rhombohedral V2ZnO4 (space group R3m), neutral oxygen vacancy (site 4 of 4), 28-atom cell, μi = μi(pure element) by r2SCAN meta-GGA -> defect formation energy 5.37 eV
orthorhombic ordered Mg0.375Cd0.375Zn0.25O (space group Amm2) by DD-r2SCANH -> calculated largest energy gap near the Fermi level 2.936 eV, calculated energy separation between the highest filled and lowest empty states 2.936 eV
AgZnGaS3 (space group Cm) by r2SCAN meta-GGA -> atomic volume 20.9 Å^3/atom
CoNi7 (space group P-6m2), neutral B interstitial, 24-atom cell by r2SCAN meta-GGA -> maximum atomic displacement in the host lattice 0.160 Å
triclinic Cu2CaSb2O4Se2 (space group P-1) by DFT-LDA -> D(E) averaged from about 0.4 eV below to about 0.4 eV above EF 0.374 states/eV per atom
Sr2MgIn2 (space group P4/mbm), (100) surface, 15.8 Å film by DFT (PBEsol) -> WF 2.69 eV
Co2HfSi2 (space group I4/mmm), Bi substituting for Si, 10% Bi by r2SCAN meta-GGA -> D(E) averaged from about 0.4 eV below to about 0.4 eV above EF 0.545 states/eV per atom
Au2Cu3In (space group P-62m), (10-10) surface, 8.5 Å film by optPBE-vdW -> D(E) averaged from about 0.2 eV below to about 0.2 eV above EF 0.334 states/eV per atom
tetragonal PtY2N2 (space group I4/mmm), neutral nitrogen vacancy, 25-atom simulation cell by r2SCAN meta-GGA -> D(E) averaged from about 0.4 eV below to about 0.4 eV above EF 0.163 states/eV per atom
orthorhombic MoTa3 (space group Immm), (010) surface, t_film = 9.2 Å by TASK -> D(E) averaged from about 0.2 eV below to about 0.2 eV above EF 0.896 states/eV per atom
tetragonal CuAg4La5 (space group P4/mmm), (110) surface, t_film = 5.2 Å by DFT (PBEsol) -> WF 2.75 eV
tetragonal NiHfGe2 (space group P4/nmm), neutral germanium interstitial, 32-atom simulation cell by HISS -> D(E) averaged from about 0.4 eV below to about 0.4 eV above EF 0.398 states/eV per atom
tetragonal ordered InSb0.5P0.5 (space group P-4m2) by r2SCAN meta-GGA -> atomic volume 30.2 Å^3/atom
tetragonal Sn8NiCoPd2 (space group I4/mmm) by PET-OMat-S (machine-learned potential) -> bulk modulus K 74 GPa
rhombohedral Al2In4P3As3 (space group R3) by DFT-LDA -> electron effective mass 0.05 m_0
monoclinic SnCu3Sb (space group P21/m) by optB88-vdW -> D(E) averaged from about 0.4 eV below to about 0.4 eV above EF 0.365 states/eV per atom
monoclinic MnAg2F6 (space group C2/m), oxygen dopant on a fluorine site (site 2 of 2), 8.33% O doping by DFT (PBEsol) -> length of lattice vector a 5.461 Å, unit-cell edge length b 9.189 Å, lattice parameter c 4.768 Å, mean nearest-neighbor distance dNN of the dopant site 1.706 Å, volumetric strain based on volume per atom -2.571 %
monoclinic MnCa5Se6 (space group C2/m), arsenic dopant on a selenium site (site 2 of 2), on 1 of 18 sublattice sites by r2SCAN meta-GGA -> total spin moment per cell 14 μB, maximum local spin moment 4.629 μB
tetragonal Cu2Pt2Y (space group I4/mmm) by vdW-DF-C09 (remark: doubtful: it includes the strain energy of another functional's geometry) -> ΔEf -0.53 eV per atom
triclinic Ag5ScO9 (space group P1), middle dopant–dopant configuration by HSE06 hybrid DFT -> length of lattice vector a 7.741 Å, unit-cell edge length b 7.691 Å, lattice parameter c 8.254 Å, shortest Sc–Sc distance 3.306 Å
B2 AlPd, antimony dopant on a palladium site, on 1 of 16 sublattice sites by MS-PBEl -> D(E) averaged from about 0.4 eV below to about 0.4 eV above EF 0.283 states/eV per atom
orthorhombic ordered PbSnSe0.5Te1.5 (space group Cmmm) by HSE06 hybrid DFT -> atomic volume 32.4 Å^3/atom
tetragonal PdIr4Nb5 (space group P4/mmm) by DFT (PBEsol) -> ΔEf -0.50 eV per atom
monoclinic AuRh2Mg8 (space group C2/m) by MACE-MPA-0 (machine-learned potential) -> Voigt–Reuss–Hill shear modulus 23.52 GPa, aggregate Young's modulus Y (VRH) 62.25 GPa, Poisson's ratio (Voigt–Reuss–Hill average) 0.323, longitudinal wave velocity of the polycrystalline aggregate 4.302 km s⁻¹, transverse elastic wave velocity in the polycrystal 2.199 km s⁻¹, elastic Debye temperature θD 277.2 K